First-principles data

* Mg<sub>2</sub>CdZnS<sub>4</sub> [#121]: r²SCAN modulus of rigidity 23 GPa, modulus of elasticity in tension 61 GPa
* double perovskite Sr<sub>2</sub>InNbO<sub>6</sub> [#14]: r²SCAN modulus of rigidity 78 GPa, modulus of elasticity in tension 202 GPa
* Ca4GeN4 [P-1]: r²SCAN modulus of rigidity 45 GPa, modulus of elasticity in tension 116 GPa
* BaSrCuSi [#160]: r2SCAN+rVV10 modulus of rigidity 11 GPa, modulus of elasticity in tension 28 GPa
* Sr<sub>2</sub>Al<sub>7</sub>Ge [#99]: r²SCAN modulus of rigidity 30 GPa, modulus of elasticity in tension 77 GPa
* Ca<sub>3</sub>Nb<sub>6</sub>O<sub>11</sub> [#164]: r2SCAN+rVV10 modulus of rigidity 63 GPa, modulus of elasticity in tension 168 GPa
* Ca2BiO4 [Pbam]: r2SCAN+rVV10 modulus of rigidity 57 GPa, modulus of elasticity in tension 146 GPa
* Nb<sub>2</sub>Co<sub>21</sub>B<sub>6</sub> [#225]: r²SCAN modulus of rigidity 108 GPa, modulus of elasticity in tension 282 GPa
* half-Heusler MgCuBi [F-43m]: PBEsol modulus of rigidity 32 GPa, modulus of elasticity in tension 83 GPa
* MgTi3N4 [R-3m]: r²SCAN modulus of rigidity 183 GPa, modulus of elasticity in tension 443 GPa
* Ca<sub>2</sub>Co<sub>4</sub>Ge<sub>3</sub>P [#99]: r2SCAN+rVV10 modulus of rigidity 73 GPa, modulus of elasticity in tension 178 GPa
* HoMn<sub>2</sub>Si<sub>2</sub> [#139]: r²SCAN modulus of rigidity 90 GPa, modulus of elasticity in tension 221 GPa
* CoMnTe [#216]: r²SCAN modulus of rigidity 56 GPa, modulus of elasticity in tension 145 GPa
* PrScGe [#139]: r²SCAN modulus of rigidity 47 GPa, modulus of elasticity in tension 115 GPa
* tetragonal diplatinum silicide: PBEsol modulus of rigidity 75 GPa, modulus of elasticity in tension 203 GPa
* BiGeTe3 [R-3]: r2SCAN+rVV10 modulus of rigidity 14 GPa, modulus of elasticity in tension 35 GPa
* breithauptite (nickel antimonide): revTPSS modulus of rigidity 55 GPa, modulus of elasticity in tension 145 GPa
* YB<sub>4</sub> (yttrium tetraboride) [#127]: r²SCAN modulus of rigidity 149 GPa, modulus of elasticity in tension 352 GPa [experiment: Young's modulus 350 GPa]
* BaMnO<sub>2</sub>I [#63]: r2SCAN+U modulus of rigidity 21 GPa, modulus of elasticity in tension 53 GPa
* Ca<sub>3</sub>Ni<sub>2</sub>Sn<sub>7</sub> [#65]: r2SCAN+rVV10 modulus of rigidity 24 GPa, modulus of elasticity in tension 64 GPa
* TiNb<sub>3</sub>C<sub>4</sub> [#65]: r²SCAN modulus of rigidity 212 GPa, modulus of elasticity in tension 515 GPa
* TiTe<sub>4</sub> [#124]: r2SCAN+rVV10 modulus of rigidity 23 GPa, modulus of elasticity in tension 57 GPa
* Sc<sub>5</sub>Co<sub>4</sub>Ag [#123]: r²SCAN modulus of rigidity 57 GPa, modulus of elasticity in tension 141 GPa
* chalcopyrite cadmium silicon arsenide: r2SCAN+rVV10 modulus of rigidity 34 GPa, modulus of elasticity in tension 89 GPa
* Sc<sub>2</sub>NiSi [#11]: r2SCAN+rVV10 modulus of rigidity 57 GPa, modulus of elasticity in tension 144 GPa
* Pd4Au3Ga [P4/mmm]: r2SCAN+rVV10 modulus of rigidity 37 GPa, modulus of elasticity in tension 103 GPa
* Li<sub>4</sub>Fe(As<sub>3</sub>O<sub>9</sub>)<sub>2</sub>·4H<sub>2</sub>O [#2]: r2SCAN+U modulus of rigidity 14 GPa, modulus of elasticity in tension 34 GPa
* YMoB4 [Pbam]: r2SCAN+rVV10 modulus of rigidity 202 GPa, modulus of elasticity in tension 466 GPa
* Hf<sub>2</sub>NbIn [#225]: r²SCAN modulus of rigidity 47 GPa, modulus of elasticity in tension 126 GPa
* W<sub>4</sub>Co<sub>2</sub>C [#227]: r²SCAN modulus of rigidity 160 GPa, modulus of elasticity in tension 411 GPa
* Hf3Ge [P42/n]: r²SCAN modulus of rigidity 69 GPa, modulus of elasticity in tension 175 GPa
* Ba2TiS4 [Pnma]: r2SCAN+rVV10 modulus of rigidity 17 GPa, modulus of elasticity in tension 44 GPa